Calculated properties

According to r2SCAN+rVV10, Sr8AgN2 in C2/m has a net magnetic moment of 0.00 μB/atom.

At the r2SCAN+U level, the strontium lanthanum titanium oxide Sr2La3Ti2O10 in #6 shows a net magnetic moment of 0.00 μB/atom.

At the DFT (r2SCAN) level, the palladium vanadium sulfide PdV4S8 in #119 shows a net magnetic moment of 0.47 μB/atom.

According to DFT (r2SCAN), intermetallic Sr4Ca3Ag2 in #12 has a net magnetic moment of 0.00 μB/atom.

According to r2SCAN+rVV10, intermetallic Ba2CuGa in #8 has a net magnetic moment of 0.03 μB/atom.

According to DFT (r2SCAN), the lanthanum gallium nitride La4GaN2 in #63 has a net magnetic moment of 0.00 μB/atom.

According to DFT (r2SCAN), Ba3Mg4Zn4 in I-43m has a net magnetic moment of 0.00 μB/atom.

At the DFT (r2SCAN) level, C3FeN3Sr3 in #147 shows a net magnetic moment of 0.10 μB/atom.

At the r2SCAN+U level, the copper manganese oxide Cu2Mn3O8 in #12 shows a net magnetic moment of 0.54 μB/atom.

At the DFT (r2SCAN) level, the cesium rubidium manganese hydride Cs2RbMnH6 in #139 shows a net magnetic moment of 0.40 μB/atom.

At the DFT (r2SCAN) level, intermetallic Ca5Al in #12 shows a net magnetic moment of 0.00 μB/atom.

According to DFT (r2SCAN), the magnesium zinc iridium oxide MgZn2IrO6 in #146 has a net magnetic moment of 0.00 μB/atom.

At the r2SCAN+U+rVV10 level, the rubidium silver copper chloride Rb3Ag2CuCl8 in #12 shows a net magnetic moment of 0.00 μB/atom.

According to DFT (r2SCAN), intermetallic La7Pd2Zn in #127 has a net magnetic moment of 0.00 μB/atom.

According to r2SCAN+rVV10, the yttrium niobium chloride YNb6Cl18 in #148 has a net magnetic moment of 0.00 μB/atom.

According to r2SCAN+rVV10, Cs8Au3Br4 in C2/m has a net magnetic moment of 0.00 μB/atom.